* ClN3Pb (P21/m, no. 11): HSE computed bandgap energy 3.85 eV
* Hg3MgTe5Zn (R3m, no. 160), +1.2% uniaxial strain along [11-20]: GGA-PBEsol atomic volume 33.1 Å^3/atom
* ordered In0.8Al0.2As (R3m, no. 160): PET-OMAD-S (machine-learned potential) stiffness matrix element C44 22.49 GPa, ν_VRH 0.295, Vickers hardness HV from an empirical formula 3.933 GPa, polycrystalline longitudinal elastic wave velocity vl 4.126 km/s, vt (polycrystal) 2.224 km/s, Debye characteristic temperature from elastic data 245.9 K
* Pt2Ta (Cmcm, no. 63): r²SCAN (remark: without LO-TO splitting) maximum zone-center phonon frequency (no LO-TO splitting) 181 1/cm
* RbBaSb (F-43m): r2SCAN+rVV10 computed bandgap energy 1.32 eV
* CaLaZnIn (Imm2): PET-OMat-S (machine-learned potential) atomic volume 28.4 Å^3/atom
* Ba4Hf3O12Pb (P4/mmm, no. 123): r²SCAN (remark: without LO-TO splitting) maximum zone-center phonon frequency (no LO-TO splitting) 738 1/cm
* ordered Mg0.2Cd0.8Te (I-4m2, no. 119): r²SCAN computed min. direct gap 1.466 eV